We ran HSE06-D3(BJ) on r2SCAN+rVV10 geometries on a bilayer of α-In2Se3 (fourfold side up) on α-In2Se3 (fourfold side down) in AbBcA AcBbA stacking (strain: +2% biaxial, stacking order: bottom → top, anions: uppercase) (remark: not checked against measurements; sensitive to the layer spacing, which this method didn't relax) and found that its total energy minus that of the AbBcA BaCcB-stacked structure is 177.30 meV per unit cell.